GaAs, doped with 10^20.18 cm⁻³ Be, grown at 900 °C with anion share 0.6
functional: HSE (33% exact exchange) defect energies in mass action
remark: in holes, at the solubility limit
doping limit in cm⁻³ (log10): 20.11

InSe grown at 600 °C (anion share 0.6) with Cd at a doping level of 10^17.5 cm⁻³
functional: HSE06 defect energies in mass action
common logarithm of the number of holes per cubic centimeter: 16.63
log10 of the compensating charge concentration in cm⁻³: 16.94

SrMg2Pd (Cmcm)
functional: r2SCAN+rVV10
formation energy: -0.43 eV/atom

Th2Ni (I4/mcm), (101) surface, no spin
functional: PBE
electron work function: 3.08 eV